Calculated properties

| Formula | Case | Functional | Remark | ⁹¹Zr Fermi contact term A_iso [MHz] |
|---|---|---|---|---|
| monoclinic zirconia | oxygen monovacancy, charge +1, spin 1/2, on the O site with 3 Zr at a mean 2.09 Å, about C1 symmetry, nucleus: Zr with 6 O at 2.04 to 2.26 Å, 3.47 Å from the atom with the most spin | r²SCAN on HSE06 geometries | hardly checked against measurements for such a metal; much of the isotropic part may be the PAW potential's error; the isotropic part is numerically unsure by about 3 MHz; the orbital term is left out, and may be large; the isotropic part lacks core polarization; in a test radical the isotropic part was over 25% off the all-electron value | -27.2 |